DFT results

1. L12 Fe$_{3}$Ni [Pm$\bar{3}$m, #221], +1% axial strain in the [001] direction: EAM (force field) volume 11 Å³/atom
2. CuPt-ordered In$_{0.5}$Al$_{0.5}$P: GGA-PBE volume 24 Å³/atom